Computed values

crystal  space group  measured  method  superconducting temperature by anisotropic Eliashberg theory in r2SCAN [K]
LaPtIn  P-62m  -  anisotropic Eliashberg theory in r²SCAN  1.6
MgAl2B4  Immm  -  anisotropic Eliashberg theory in r²SCAN  0.0
PdAgH  R3m  -  anisotropic Eliashberg theory in r²SCAN  0.6
Sr4NiPtCu2  P-6m2  -  anisotropic Eliashberg theory in r²SCAN  0.0
Li5InB4  P2/m  -  anisotropic Eliashberg theory in r²SCAN  33.0
ScZrS2  P63/mmc  -  anisotropic Eliashberg theory in r²SCAN  0.0
LiTa2S4  P-3m1  -  anisotropic Eliashberg theory in r²SCAN  3.8
LiYRh4  F-43m  -  anisotropic Eliashberg theory in r²SCAN  16.9
TiTc2Si  Fm-3m  -  anisotropic Eliashberg theory in r²SCAN  5.6
PtAg3  Pm-3m  -  anisotropic Eliashberg theory in r²SCAN  0.0
Li2PdSb  F-43m  -  anisotropic Eliashberg theory in r²SCAN  0.4
IrPtP  F-43m  -  anisotropic Eliashberg theory in r²SCAN  8.0
Li3Sn  Fm-3m  -  anisotropic Eliashberg theory in r²SCAN  0.5
MoAlB MAB phase  -  -  anisotropic Eliashberg theory in r²SCAN  0.0
Li6TlGe  P4/mmm  -  anisotropic Eliashberg theory in r²SCAN  2.6
Rh3H8  Pm-3m  -  anisotropic Eliashberg theory in r²SCAN  18.3
Li2MgTl  F-43m  -  anisotropic Eliashberg theory in r²SCAN  0.1
Na2Au3Sn  R-3m  -  anisotropic Eliashberg theory in r²SCAN  0.3
ErNb3C4  P2/c  -  anisotropic Eliashberg theory in r²SCAN  15.3
SrAl2Si2  I4/mmm  SrAl2Si2 (122 type): superconducting temperature = 4.6 K (synthesized at high pressure)  anisotropic Eliashberg theory in r²SCAN  0.0
Li3Pd2H5  Immm  -  anisotropic Eliashberg theory in r²SCAN  14.6
CaPt3As  I4mm  -  anisotropic Eliashberg theory in r²SCAN  0.8
Li4Be2GeSi  P-6m2  -  anisotropic Eliashberg theory in r²SCAN  0.0
CaRu2P2  I4/mmm  -  anisotropic Eliashberg theory in r²SCAN  0.0